DFT (PBE) run on α-aluminum oxide, P atom occupying an O lattice site (PO), site fraction 1/24 finished: calculated largest energy gap near the Fermi level = 2.515 eV, calculated occupied-unoccupied gap = 0.834 eV [measured: undoped Al2O3 (corundum, R-3c): band gap = 9.1 eV (300 K, normal-incidence specular reflectance)]
DFT (PBE) run on ordered KTa0.5Nb0.5O3 in Pm finished: calculated largest energy gap near the Fermi level = 1.831 eV, calculated occupied-unoccupied gap = 1.831 eV [measured: KTa0.5Nb0.5O3 (alloy): band gap = 3.6 eV]
rSCAN run on ordered Al0.875Ga0.125P0.5As0.5 in Pmm2, neutral P vacancy (VP) (next to 3 Al and 1 Ga), periodic cell with 32 atoms (remark: doubtful) finished: calculated largest energy gap near the Fermi level = 0.806 eV
r2SCAN+D4 run on MgCdZn4O6 in P3m1, neutral Mg-on-Zn antisite (site 4 of 4), 36-atom cell finished: calculated largest energy gap near the Fermi level = 0.729 eV, calculated occupied-unoccupied gap = 0.729 eV
HSE06@PBE run on ordered Ge0.5Si0.5O2 in P2_1 finished: calculated largest energy gap near the Fermi level = 6.103 eV, calculated occupied-unoccupied gap = 6.103 eV
HSE06@PBE run on gamma-lithium aluminum oxide, neutral Al on the Li site (AlLi), periodic cell with 32 atoms finished: calculated largest energy gap near the Fermi level = 4.241 eV, calculated occupied-unoccupied gap = 2.306 eV
GFN1-xTB (tight binding) run on germanium in P4_32_12, Al substitutional (AlGe) (site 2 of 2), site fraction 1/24 finished: calculated largest energy gap near the Fermi level = 0.252 eV, calculated occupied-unoccupied gap = 0.000 eV
PBE0@PBE run on tetracalcium trialuminate in I-43m finished: calculated largest energy gap near the Fermi level = 6.382 eV, calculated occupied-unoccupied gap = 6.382 eV